First-principles data

Calculations on GaN in the flat-layer P6_3/mmc-type hexagonal structure (planarity imposed), 8.33% of cation sites occupied by Y (epitaxial constraint: wurtzite-phase (0001), biaxial strain -1%, single quasirandom configuration, Ga<sub>44</sub>Y<sub>4</sub>N<sub>48</sub>) with r²SCAN+rVV10 yield a unit-cell volume per cation site of 23.42 Å3, a c/a of 1.652 and a (σ<sub>xx</sub> + σ<sub>yy</sub>)/2 with z along the plane normal, tensile positive of -19.6 GPa. With r²SCAN+rVV10, we obtain for the etch step (*O)2SiF2 + CF4(g) → (*O)SiF3 + *OCF3 (CF4 breaking the Si-O back bond; once the site has reacted with 1 HF) on α-cristobalite SiO2(101) with 4.9 F per nm² (1.63 nm² cell) (remark: charges from the smooth valence density) a QTAIM charge of the reacting Si atom in the transition state of 3.29 e, a QTAIM charge of the reacting O atom in the transition state of -1.54 e, a QTAIM charge of the reacting C atom in the transition state of 2.60 e and a QTAIM charge of the reacting F atom in the transition state of -0.81 e. Calculations on NCl⁻ → Cl⁻ + N (gas phase) with ωB97M-V//ωB97X-D3(BJ) (remark: not checked against measurements; the ion is at best metastable) yield a D(0 K) of -0.07 eV. Calculations on the formation of the Mg(OH)⁺/Br⁻ ion pair in electron collisions with free MgBr(OH) molecules with r²SCAN-D4//ωB97X-D3(BJ) (remark: not checked against measurements) yield an E<sub>th</sub> (thermochemical, 0 K) of 8.30 eV. With HSE06, we obtain for a N interstitial in β-Si<sub>3</sub>N<sub>4</sub> (most stable geometry for each charge state) (remark: not checked against measurements) an acceptor ionization energy (0/-1) of 2.13 eV, a pressure coefficient of the energy separation from the VBM up to the (0/-1) level of -25 meV/GPa and a d[E<sub>C</sub> − ε(0/-1)]/dP of 39 meV/GPa. With r²SCAN ΔSCF, we obtain for N on O's site next to S on O's site in monoclinic HfO2 (P21/c) (charge +1, on the O site with 3 Hf at 2.04 to 2.14 Å, atom: Hf with 5 O at 2.06 to 2.22 Å, 1 N at 2.22 Å and 1 S at 2.42 Å, 2.2 Å from the defect) (remark: such values missed their lab check, which had only other elements; the frozen core may make Hf's shifts 10 to 20% too large) a ΔE<sub>B</sub>(Hf 4f) relative to the perfect crystal of -0.17 eV, an initial-state Hf 4f binding-energy shift with respect to the pristine crystal of 0.05 eV and a final-state relaxation contribution to the Hf 4f BE shift from the perfect-lattice value of -0.22 eV. Calculations on Sc on Si's site in diamond cubic Si (Fd-3m) (net spin 0 μB at charge +1 and 1 μB at charge 0, in a metastable form at charge +1) with DD-r²SCAN (remark: one charge would lose its carrier to a band; from an extrapolated curve; such values missed their lab check) yield a ΔE<sub>rel</sub> at q = +1, initial geometry q = 0 of 0.25 eV and a HR factor, q = +1, starting at the q = 0 geometry of 20. With r2SCAN, we obtain for Al-terminated CsCl-type NiAl(100) with 7.6 H atoms per nm², deposited at random and annealed (mean of 2 samples, 131 Å² surface cell) an average Al–H bond length between deposited atoms and the substrate of 1.69 angstrom and an average Ni–H bond length between deposited atoms and the substrate of 1.56 angstrom.